Within HSE06 + spin-orbit coupling, conduction-band electrons in HgMg3S4 (space group P-43m, cubic) is found to have a thermoelectric power at 600 K and a carrier density of 1e+18 cm⁻³ of -397 μV K⁻¹, a thermoelectric power at 600 K and a carrier density of 1e+19 cm⁻³ of -208 μV K⁻¹ and a thermoelectric power at 600 K and a carrier density of 1e+20 cm⁻³ of -69 μV K⁻¹.

Conduction-band electrons in WMgSr2N4 (space group Pmmn, orthorhombic) was studied in HSE06 + spin-orbit coupling, where its thermoelectric power at 600 K and a carrier density of 1e+18 cm⁻³ equals -621 μV K⁻¹, its thermoelectric power at 600 K and a carrier density of 1e+19 cm⁻³ equals -423 μV K⁻¹, its thermoelectric power at 600 K and a carrier density of 1e+20 cm⁻³ equals -228 μV K⁻¹ and its thermoelectric power at 600 K and a carrier density of 1e+21 cm⁻³ equals -67 μV K⁻¹.